{"compound": "36H-SiC", "space_group": "P3m1", "system": "+4.5% uniaxial strain along [0001]", "method": "r2SCAN+D4", "total energy per atom referenced to zero strain [meV per atom]": 34.64, "tension-positive uniaxial stress [GPa]": 23.21}
{"compound": "Co₅Al", "space_group": "P6̄2m", "system": "-2% (0001) biaxial strain", "method": "PET-OMat-S (machine-learned potential)", "total energy per atom referenced to zero strain [meV per atom]": 11.09, "average of the two in-plane principal stresses (tension taken as positive) [GPa]": -8.152}
{"compound": "Hg₅SSeTe₃", "space_group": "R3m", "system": "-1.6% (0001) biaxial strain", "method": "DFT (r2SCAN)", "total energy per atom referenced to zero strain [meV per atom]": 3.940, "average of the two in-plane principal stresses (tension taken as positive) [GPa]": -1.205}
{"compound": "PtCu₃", "space_group": "P4/nmm", "system": "+1.2% (001) biaxial strain", "method": "MEAM (force field)", "total energy per atom referenced to zero strain [meV per atom]": 1.959, "average of the two in-plane principal stresses (tension taken as positive) [GPa]": 2.024}
{"compound": "HfSn2TiS8", "space_group": "C2/m", "system": "+3.6% biaxial strain in the (001) plane", "method": "DFT-PBEsol", "total energy per atom referenced to zero strain [meV per atom]": 14.59, "average of the two in-plane principal stresses (tension taken as positive) [GPa]": 2.874}
{"compound": "kotulskite (PdTe)", "space_group": "P6₃/mmc", "system": "strained +2.25% in shear between [0001] and [11̄00]", "method": "PET-MAD-S 1.6 (machine-learned potential)", "total energy per atom referenced to zero strain [meV per atom]": 0.443, "τ [GPa]": 0.255}
{"compound": "AgGaS₂", "space_group": "R3̄m", "system": "strained +1.5% in shear between [112̄0] and [11̄00]", "method": "DFT (r2SCAN)", "total energy per atom referenced to zero strain [meV per atom]": 0.494, "τ [GPa]": 0.517}
{"compound": "FeB-type MnB", "space_group": "Pnma", "system": "+0.75% uniaxial strain along [010]", "method": "PET-OMat-S (machine-learned potential)", "total energy per atom referenced to zero strain [meV per atom]": 0.718, "tension-positive uniaxial stress [GPa]": 3.762}